1. ordered Ta₀.₂Nb₀.₈N (R3̄m), at 8 GPa: SevenNet-0 (machine-learned potential) volume 10.7 Å³/atom